First-principles data

1T-HfSe2 in P-3m1, +1.5% uniaxial strain along [0001]
functional: HSE06+D3
mean transverse strain: -0.032 %

TeI4 in I41/amd, tetragonal, ε_[001] = +1.5%, uniaxial
functional: r2SCAN+D3(BJ)
mean transverse strain: -0.362 %

CoNi3Cu2 in P3m1, trigonal, ε_[11-20] = +1.2%, uniaxial
functional: GGA-PBEsol
mean transverse strain: -0.356 %

Rb3Cs3Cd6AsP5 in P31m, trigonal, ε_[1-100] = -0.75%, uniaxial
functional: HSE
mean transverse strain: 0.189 %